First-principles data

C₈H₁₂Cl₂N₂O₂ [P-1] by r²SCAN+rVV10 => mh* along a 2.2 m_0
C₃H₂KN₅O₅ [P2₁/c] by r²SCAN+rVV10 => hole effective mass along a direction 11° from [101] 8.9 m_0, hole effective mass along [010] 34 m_0, hole effective mass along a direction 7° from [10−1] 36 m_0
YPuO₅ (yttrium plutonium oxide) [C2/c] by r2SCAN meta-GGA => hole effective mass along a* 1.6 m_0, hole effective mass along the c axis 6.4 m_0, hole effective mass along [010] 6.7 m_0
Mg14ZnCoO16 [Pmmm] by r²SCAN+U => hole effective mass along [010] 0.83 m_0, mh* along a 2.2 m_0
PdO₂ (palladium oxide) [R-3m] by r²SCAN+rVV10 => hole effective mass mh* in the (001) plane 4.6 m_0, hole effective mass along the c axis 2.9 m_0
RbNaThBr₆ (rubidium sodium thorium bromide) [P-31c] by r²SCAN+rVV10 => hole effective mass mh* in the (001) plane 18 m_0, hole effective mass along the c axis 8.1 m_0
Rh2O3(II)-type Cr₂O₃ by r²SCAN+U => mh* along a 8.5 m_0, hole effective mass along [010] 9.1 m_0, hole effective mass along the c axis 16 m_0
NaPbVCl6 [P312] by r²SCAN+U+rVV10 => hole effective mass mh* in the (001) plane 8.4 m_0, hole effective mass along the c axis 19 m_0